Computed values

At the DFT-r2SCAN level, K<sub>3</sub>Cr<sub>11</sub>S<sub>18</sub> (space group C2/m) (at a temperature of 300 K) shows a frequency ω at which the normalized cumulative κ<sub>L</sub> reaches 50% of 78 cm⁻¹ and a frequency ω at which the normalized cumulative κ<sub>L</sub> reaches 90% of 182 cm⁻¹.

At the r²SCAN+U level, InCr(BO<sub>3</sub>)<sub>2</sub> (space group R-3) (at a temperature of 600 K) shows a frequency ω at which the normalized cumulative κ<sub>L</sub> reaches 50% of 85 cm⁻¹ and a frequency ω at which the normalized cumulative κ<sub>L</sub> reaches 90% of 242 cm⁻¹.

At the DFT-r2SCAN level, Be<sub>2</sub>TeSe (space group I-42d) (at a temperature of 300 K) shows a frequency ω at which the normalized cumulative κ<sub>L</sub> reaches 50% of 64 cm⁻¹ and a frequency ω at which the normalized cumulative κ<sub>L</sub> reaches 90% of 143 cm⁻¹.

At the DFT-r2SCAN level, CaFeOSe (space group Cmc2<sub>1</sub>) (at a temperature of 300 K) shows a frequency ω at which the normalized cumulative κ<sub>L</sub> reaches 50% of 50 cm⁻¹ and a frequency ω at which the normalized cumulative κ<sub>L</sub> reaches 90% of 139 cm⁻¹.

According to r²SCAN+rVV10, NaI (space group Fm-3m) (at 300 K) has a frequency ω at which the normalized cumulative κ<sub>L</sub> reaches 50% of 36 cm⁻¹ and a frequency ω at which the normalized cumulative κ<sub>L</sub> reaches 90% of 60 cm⁻¹.

According to DFT-r2SCAN, Er3O2F5 (space group Pnma) (at 600 K) has a frequency ω at which the normalized cumulative κ<sub>L</sub> reaches 50% of 54 cm⁻¹ and a frequency ω at which the normalized cumulative κ<sub>L</sub> reaches 90% of 190 cm⁻¹.

According to DFT-r2SCAN, perovskite NaSbO<sub>3</sub> (at a temperature of 600 K) has a frequency ω at which the normalized cumulative κ<sub>L</sub> reaches 50% of 89 cm⁻¹ and a frequency ω at which the normalized cumulative κ<sub>L</sub> reaches 90% of 319 cm⁻¹.

According to DFT-r2SCAN, MgGaAlO<sub>4</sub> (space group P4<sub>1</sub>22) (at a temperature of 600 K) has a frequency ω at which the normalized cumulative κ<sub>L</sub> reaches 50% of 102 cm⁻¹ and a frequency ω at which the normalized cumulative κ<sub>L</sub> reaches 90% of 271 cm⁻¹.